First-principles data

Calculations on recoil-free γ-ray resonance absorption by tin-119 in monoclinic MgAg$_5$Sn (C2/c, No. 15) with r²SCAN yield a Sn IS vs. CaSnO$_3$ or SnO$_2$ of 2.19 mm/s, a Sn quadrupole splitting of -0.97 mm/s, a zz component of the Sn electric-field-gradient tensor in its principal axis system of 10.6 ×10²¹ V/m² and a Sn-site field-gradient asymmetry parameter of 0.84. With r²SCAN, we obtain for the 119Sn Mössbauer spectrum of Ag8SnSe6 (Pmn21) a Sn IS vs. CaSnO$_3$ or SnO$_2$ of 1.62 mm/s, a Sn quadrupole splitting of -0.24 mm/s, a zz component of the Sn electric-field-gradient tensor in its principal axis system of 2.88 ×10²¹ V/m² and a Sn-site field-gradient asymmetry parameter of 0.03. Calculations on recoil-free γ-ray resonance absorption by tin-119 in orthorhombic LaTi$_2$Sn (Cmcm, No. 63) with r²SCAN yield a Sn IS vs. CaSnO$_3$ or SnO$_2$ of 1.82 mm/s, a Sn quadrupole splitting of -0.48 mm/s, a zz component of the Sn electric-field-gradient tensor in its principal axis system of 5.76 ×10²¹ V/m² and a Sn-site field-gradient asymmetry parameter of 0.07. Calculations on the 119Sn Mössbauer spectrum of ZnCrSnS4 (Imma) with r²SCAN yield a Sn IS vs. CaSnO$_3$ or SnO$_2$ of 2.30 mm/s, a Sn quadrupole splitting of 0.15 mm/s, a zz component of the Sn electric-field-gradient tensor in its principal axis system of -1.74 ×10²¹ V/m² and a Sn-site field-gradient asymmetry parameter of 0.34. Calculations on recoil-free γ-ray resonance absorption by tin-119 in orthorhombic NaCu$_2$SnF$_8$ (Cmmm, No. 65) with r²SCAN yield a Sn IS vs. CaSnO$_3$ or SnO$_2$ of -0.13 mm/s, a Sn quadrupole splitting of -0.80 mm/s, a zz component of the Sn electric-field-gradient tensor in its principal axis system of 9.60 ×10²¹ V/m² and a Sn-site field-gradient asymmetry parameter of 0.23. With r2SCAN+rVV10, we obtain for the 119Sn Mössbauer spectrum of TlSnS3 (P-1) a Sn IS vs. CaSnO$_3$ or SnO$_2$ of 1.27 mm/s, a Sn quadrupole splitting of 0.31 mm/s, a zz component of the Sn electric-field-gradient tensor in its principal axis system of -3.48 ×10²¹ V/m² and a Sn-site field-gradient asymmetry parameter of 0.60. With r²SCAN, we obtain for recoil-free γ-ray resonance absorption by tin-119 in hexagonal MgHf$_4$SnC$_2$ (P$\bar{6}$m2, No. 187) a Sn IS vs. CaSnO$_3$ or SnO$_2$ of 2.02 mm/s, a Sn quadrupole splitting of 2.49 mm/s, a zz component of the Sn electric-field-gradient tensor in its principal axis system of -30.0 ×10²¹ V/m² and a Sn-site field-gradient asymmetry parameter of 0.00. Calculations on recoil-free γ-ray resonance absorption by tin-119 in tetragonal Pd$_5$Cu$_2$Sn (I4/mmm, No. 139) with r²SCAN yield a Sn IS vs. CaSnO$_3$ or SnO$_2$ of 1.56 mm/s, a Sn quadrupole splitting of 0.10 mm/s, a zz component of the Sn electric-field-gradient tensor in its principal axis system of -1.16 ×10²¹ V/m² and a Sn-site field-gradient asymmetry parameter of 0.00. With r²SCAN, we obtain for recoil-free γ-ray resonance absorption by tin-119 in orthorhombic CoPa$_2$SnO$_8$ (Cmmm, No. 65) a Sn IS vs. CaSnO$_3$ or SnO$_2$ of 0.14 mm/s, a Sn quadrupole splitting of -0.57 mm/s, a zz component of the Sn electric-field-gradient tensor in its principal axis system of 6.31 ×10²¹ V/m² and a Sn-site field-gradient asymmetry parameter of 0.74. With r2SCAN+rVV10, we obtain for recoil-free γ-ray resonance absorption by tin-119 in trigonal LiInSnCl$_6$ (P$\bar{3}$1c, No. 163) a Sn IS vs. CaSnO$_3$ or SnO$_2$ of 4.38 mm/s, a Sn quadrupole splitting of 0.05 mm/s, a zz component of the Sn electric-field-gradient tensor in its principal axis system of -0.55 ×10²¹ V/m² and a Sn-site field-gradient asymmetry parameter of 0.00. With r²SCAN, we obtain for recoil-free γ-ray resonance absorption by tin-119 in orthorhombic AuInSn (Pnma, No. 62) a Sn IS vs. CaSnO$_3$ or SnO$_2$ of 2.46 mm/s, a Sn quadrupole splitting of -0.12 mm/s, a zz component of the Sn electric-field-gradient tensor in its principal axis system of 1.28 ×10²¹ V/m² and a Sn-site field-gradient asymmetry parameter of 0.86. Calculations on recoil-free γ-ray resonance absorption by tin-119 in tetragonal Tb$_2$Pd$_2$Sn (P4/mbm, No. 127) with r²SCAN yield a Sn IS vs. CaSnO$_3$ or SnO$_2$ of 1.83 mm/s, a Sn quadrupole splitting of -0.74 mm/s, a zz component of the Sn electric-field-gradient tensor in its principal axis system of 8.88 ×10²¹ V/m² and a Sn-site field-gradient asymmetry parameter of 0.00. Calculations on the 119Sn Mössbauer spectrum of Co2InSnO6 (R3) with r²SCAN yield a Sn IS vs. CaSnO$_3$ or SnO$_2$ of 0.30 mm/s, a Sn quadrupole splitting of -0.41 mm/s, a zz component of the Sn electric-field-gradient tensor in its principal axis system of 4.96 ×10²¹ V/m² and a Sn-site field-gradient asymmetry parameter of 0.00. Calculations on recoil-free γ-ray resonance absorption by tin-119 in tetragonal NiPd$_6$Sn (P4/mmm, No. 123) with r²SCAN yield a Sn IS vs. CaSnO$_3$ or SnO$_2$ of 1.56 mm/s, a Sn quadrupole splitting of -0.20 mm/s, a zz component of the Sn electric-field-gradient tensor in its principal axis system of 2.37 ×10²¹ V/m² and a Sn-site field-gradient asymmetry parameter of 0.39. With r²SCAN, we obtain for recoil-free γ-ray resonance absorption by tin-119 in cubic LiTmNiSn (F$\bar{4}$3m, No. 216) a Sn IS vs. CaSnO$_3$ or SnO$_2$ of 1.45 mm/s and a Sn quadrupole splitting of 0.00 mm/s. Calculations on recoil-free γ-ray resonance absorption by tin-119 in tetragonal Ag$_2$CdSnTe$_4$ (I$\bar{4}$2m, No. 121) with r2SCAN+rVV10 yield a Sn IS vs. CaSnO$_3$ or SnO$_2$ of 1.94 mm/s, a Sn quadrupole splitting of -0.04 mm/s, a zz component of the Sn electric-field-gradient tensor in its principal axis system of 0.53 ×10²¹ V/m² and a Sn-site field-gradient asymmetry parameter of 0.00. Calculations on recoil-free γ-ray resonance absorption by tin-119 in rhombohedral Sn$_3$TeS$_8$ (R$\bar{3}$m, No. 166) with r2SCAN+rVV10 yield a Sn IS vs. CaSnO$_3$ or SnO$_2$ of 1.09 mm/s, a Sn quadrupole splitting of -0.11 mm/s, a zz component of the Sn electric-field-gradient tensor in its principal axis system of 1.33 ×10²¹ V/m² and a Sn-site field-gradient asymmetry parameter of 0.43. With r²SCAN, we obtain for recoil-free γ-ray resonance absorption by tin-119 in tetragonal MnFe$_2$SnN (P4/mmm, No. 123) a Sn IS vs. CaSnO$_3$ or SnO$_2$ of 1.72 mm/s, a Sn quadrupole splitting of -0.47 mm/s, a zz component of the Sn electric-field-gradient tensor in its principal axis system of 5.68 ×10²¹ V/m² and a Sn-site field-gradient asymmetry parameter of 0.00. Calculations on recoil-free γ-ray resonance absorption by tin-119 in orthorhombic Y$_2$Pt$_2$Sn (Cmmm, No. 65) with r²SCAN yield a Sn IS vs. CaSnO$_3$ or SnO$_2$ of 1.80 mm/s, a Sn quadrupole splitting of -1.28 mm/s, a zz component of the Sn electric-field-gradient tensor in its principal axis system of 14.3 ×10²¹ V/m² and a Sn-site field-gradient asymmetry parameter of 0.69. With r²SCAN, we obtain for recoil-free γ-ray resonance absorption by tin-119 in monoclinic Ca$_3$Ga$_2$Sn$_2$ (C2/m, No. 12) a Sn IS vs. CaSnO$_3$ or SnO$_2$ of 2.01 mm/s, a Sn quadrupole splitting of -1.25 mm/s, a zz component of the Sn electric-field-gradient tensor in its principal axis system of 14.8 ×10²¹ V/m² and a Sn-site field-gradient asymmetry parameter of 0.33. With r²SCAN, we obtain for recoil-free γ-ray resonance absorption by tin-119 in orthorhombic Cu$_2$ZnSnSe$_2$S$_2$ (Fmm2, No. 42) a Sn IS vs. CaSnO$_3$ or SnO$_2$ of 1.77 mm/s, a Sn quadrupole splitting of 0.22 mm/s, a zz component of the Sn electric-field-gradient tensor in its principal axis system of -2.66 ×10²¹ V/m² and a Sn-site field-gradient asymmetry parameter of 0.08. Calculations on recoil-free γ-ray resonance absorption by tin-119 in tetragonal Mg$_3$Ga$_{12}$Sn (P4/mmm, No. 123) with r²SCAN yield a Sn IS vs. CaSnO$_3$ or SnO$_2$ of 2.69 mm/s, a Sn quadrupole splitting of -0.77 mm/s, a zz component of the Sn electric-field-gradient tensor in its principal axis system of 9.35 ×10²¹ V/m² and a Sn-site field-gradient asymmetry parameter of 0.00. Calculations on recoil-free γ-ray resonance absorption by tin-119 in triclinic CsSnSeS$_2$ (P$\bar{1}$, No. 2) with r2SCAN+rVV10 yield a Sn IS vs. CaSnO$_3$ or SnO$_2$ of 1.27 mm/s, a Sn quadrupole splitting of 0.59 mm/s, a zz component of the Sn electric-field-gradient tensor in its principal axis system of -6.89 ×10²¹ V/m² and a Sn-site field-gradient asymmetry parameter of 0.50. With r²SCAN, we obtain for recoil-free γ-ray resonance absorption by tin-119 in orthorhombic BaSr$_2$Al$_2$Sn$_2$ (Immm, No. 71) a Sn IS vs. CaSnO$_3$ or SnO$_2$ of 1.83 mm/s, a Sn quadrupole splitting of -0.47 mm/s, a zz component of the Sn electric-field-gradient tensor in its principal axis system of 5.24 ×10²¹ V/m² and a Sn-site field-gradient asymmetry parameter of 0.73. With r²SCAN, we obtain for recoil-free γ-ray resonance absorption by tin-119 in orthorhombic BaCuSn$_2$ (Cmcm, No. 63) a Sn IS vs. CaSnO$_3$ or SnO$_2$ of 2.13 mm/s, a Sn quadrupole splitting of -0.51 mm/s, a zz component of the Sn electric-field-gradient tensor in its principal axis system of 6.09 ×10²¹ V/m² and a Sn-site field-gradient asymmetry parameter of 0.14. With r²SCAN, we obtain for recoil-free γ-ray resonance absorption by tin-119 in orthorhombic Y$_4$InSnN (Cmcm, No. 63) a Sn IS vs. CaSnO$_3$ or SnO$_2$ of 1.73 mm/s, a Sn quadrupole splitting of 0.45 mm/s, a zz component of the Sn electric-field-gradient tensor in its principal axis system of -5.42 ×10²¹ V/m² and a Sn-site field-gradient asymmetry parameter of 0.00. With r²SCAN, we obtain for recoil-free γ-ray resonance absorption by tin-119 in tetragonal Mg$_5$Zn$_2$Sn (I4/mcm, No. 140) a Sn IS vs. CaSnO$_3$ or SnO$_2$ of 2.08 mm/s, a Sn quadrupole splitting of -0.51 mm/s, a zz component of the Sn electric-field-gradient tensor in its principal axis system of 6.11 ×10²¹ V/m² and a Sn-site field-gradient asymmetry parameter of 0.00. With r²SCAN, we obtain for the 119Sn Mössbauer spectrum of CaRh3Sn2 (P6/mmm) a Sn IS vs. CaSnO$_3$ or SnO$_2$ of 1.63 mm/s, a Sn quadrupole splitting of 1.36 mm/s, a zz component of the Sn electric-field-gradient tensor in its principal axis system of -16.4 ×10²¹ V/m² and a Sn-site field-gradient asymmetry parameter of 0.00. With r2SCAN+rVV10, we obtain for recoil-free γ-ray resonance absorption by tin-119 in orthorhombic Sr$_2$Sn$_2$Bi (Cmmm, No. 65) a Sn IS vs. CaSnO$_3$ or SnO$_2$ of 2.10 mm/s, a Sn quadrupole splitting of 1.20 mm/s, a zz component of the Sn electric-field-gradient tensor in its principal axis system of -14.4 ×10²¹ V/m² and a Sn-site field-gradient asymmetry parameter of 0.18. With r²SCAN, we obtain for recoil-free γ-ray resonance absorption by tin-119 in tetragonal MgTiSn$_4$ (I4/mcm, No. 140) a Sn IS vs. CaSnO$_3$ or SnO$_2$ of 2.33 mm/s, a Sn quadrupole splitting of 1.86 mm/s, a zz component of the Sn electric-field-gradient tensor in its principal axis system of -22.0 ×10²¹ V/m² and a Sn-site field-gradient asymmetry parameter of 0.36. Calculations on recoil-free γ-ray resonance absorption by tin-119 in orthorhombic Cs$_2$Sn$_2$ICl$_5$ (Amm2, No. 38) with r2SCAN+rVV10 yield a Sn IS vs. CaSnO$_3$ or SnO$_2$ of 4.01 mm/s, a Sn quadrupole splitting of 0.44 mm/s, a zz component of the Sn electric-field-gradient tensor in its principal axis system of -5.09 ×10²¹ V/m² and a Sn-site field-gradient asymmetry parameter of 0.52. Calculations on recoil-free γ-ray resonance absorption by tin-119 in monoclinic Rh$_4$SnAs$_3$ (Pm, No. 6) with r²SCAN yield a Sn IS vs. CaSnO$_3$ or SnO$_2$ of 1.73 mm/s, a Sn quadrupole splitting of 1.05 mm/s, a zz component of the Sn electric-field-gradient tensor in its principal axis system of -11.5 ×10²¹ V/m² and a Sn-site field-gradient asymmetry parameter of 0.79.